tetragonal KRh2Sb2 (I4/mmm), elements: metals; r²SCAN+rVV10 (remark: another defect is cheaper); minimum site-exchange energy of two unlike atoms 3.23 eV
Y2Hf2O7 pyrochlore; HSE06, of the electrons alone, at long wavelengths; n_max − n_min 0.000; refractive index n 1.992
NaLi2Mg6Ga3Te12 (Pmn21); r²SCAN+rVV10; net magnetic moment μ 0.00 μB per atom
monoclinic Sn2SiO4 (Cc); r²SCANh; calculated E_gap 2.54 eV